monoclinic HfO2 in P2_1/c, pair made of a nitrogen substitutional on oxygen and a calcium substitutional on hafnium (NO–CaHf), charge +2, spin 1/2, on the O site with 3 Hf at a mean 2.08 Å, about C1 symmetry, nucleus: O with 3 Hf at 2.05 to 2.12 Å, 2.59 Å from the atom with the most spin
functional: DFT-HSE06
principal component of A(¹⁷O) with the smallest absolute value: -0.72 MHz
oxygen-17 hyperfine interaction tensor eigenvalue with the middle absolute value: -0.86 MHz
¹⁷O principal hyperfine coupling constant (largest in magnitude): -12.0 MHz
core spin-polarisation contribution to A_iso(¹⁷O): 2.87 MHz

cubic Y2O3 in Ia-3, N on O's site next to N on O's site, charge +2, spin 1, about C2 symmetry, nucleus: O with 4 Y at 2.20 to 2.35 Å, 4.61 Å from the atom with the most spin, mean of 2 alike
functional: DFT-HSE06
principal component of A(¹⁷O) with the smallest absolute value: -0.64 MHz
oxygen-17 hyperfine interaction tensor eigenvalue with the middle absolute value: -0.72 MHz
¹⁷O principal hyperfine coupling constant (largest in magnitude): -1.74 MHz
core spin-polarisation contribution to A_iso(¹⁷O): 0.27 MHz

HfZrO4 in Pc, Mg on Hf's site next to Ti on Hf's site, polar orthorhombic phase, Hf and Zr in alternate (001) planes, charge -1, spin 1/2, about C1 symmetry, nucleus: O with 2 Zr at 2.04 to 2.15 Å and 1 Hf at 2.15 Å, 2.81 Å from the atom with the most spin
functional: DFT-HSE06
remark: this charge is never the stable one
principal component of A(¹⁷O) with the smallest absolute value: -0.89 MHz
oxygen-17 hyperfine interaction tensor eigenvalue with the middle absolute value: -0.98 MHz
¹⁷O principal hyperfine coupling constant (largest in magnitude): -13.3 MHz
core spin-polarisation contribution to A_iso(¹⁷O): 3.22 MHz

monoclinic Ga2O3, selenium substitutional on oxygen (SeO), charge +1, spin 1/2, on the O site with 3 Ga at a mean 1.91 Å, about C1 symmetry, nucleus: O with 3 Ga at 1.88 to 2.03 Å, 2.56 Å from the atom with the most spin
functional: DFT-HSE06
remark: this charge is never the stable one
principal component of A(¹⁷O) with the smallest absolute value: -43.6 MHz
oxygen-17 hyperfine interaction tensor eigenvalue with the middle absolute value: -44.6 MHz
¹⁷O principal hyperfine coupling constant (largest in magnitude): -150 MHz
core spin-polarisation contribution to A_iso(¹⁷O): 29.9 MHz

MgO, pair made of a gallium substitutional on magnesium and a gallium substitutional on magnesium (GaMg–GaMg), charge +1, spin 1/2, about C2v symmetry, nucleus: O with 1 Ga at 2.07 Å and 5 Mg at 2.09 to 2.13 Å, 2.07 Å from the atom with the most spin, mean of 2 alike
functional: DFT-HSE06
remark: this charge is never the stable one
principal component of A(¹⁷O) with the smallest absolute value: -104 MHz
oxygen-17 hyperfine interaction tensor eigenvalue with the middle absolute value: -105 MHz
¹⁷O principal hyperfine coupling constant (largest in magnitude): -134 MHz
core spin-polarisation contribution to A_iso(¹⁷O): 5.81 MHz

θ-Al2O3, pair made of a hydrogen interstitial defect and a magnesium substitutional on aluminum (H_i–Mg_Al), charge -1, spin 1/2, on the Al site with 6 O at a mean 1.93 Å, about C1 symmetry, nucleus: O with 1 H at 1.43 Å, 2 Al at 1.75 to 1.87 Å and 1 Mg at 2.06 Å, 1.43 Å from the atom with the most spin
functional: DFT-HSE06
remark: this charge is never the stable one
principal component of A(¹⁷O) with the smallest absolute value: -139 MHz
oxygen-17 hyperfine interaction tensor eigenvalue with the middle absolute value: -139 MHz
¹⁷O principal hyperfine coupling constant (largest in magnitude): -244 MHz
core spin-polarisation contribution to A_iso(¹⁷O): 27.3 MHz

monoclinic ZrO2, pair made of a vacant oxygen site and a chlorine substitutional on oxygen (VO–ClO), charge +2, spin 1/2, on the O site with 3 Zr at a mean 2.09 Å and the O site with 3 Zr at a mean 2.09 Å, about C1 symmetry, nucleus: O with 4 Zr at 2.09 to 2.27 Å, 2.09 Å from the atom with the most spin
functional: DFT-HSE06
principal component of A(¹⁷O) with the smallest absolute value: -5.15 MHz
oxygen-17 hyperfine interaction tensor eigenvalue with the middle absolute value: -5.25 MHz
¹⁷O principal hyperfine coupling constant (largest in magnitude): -9.72 MHz
core spin-polarisation contribution to A_iso(¹⁷O): 0.90 MHz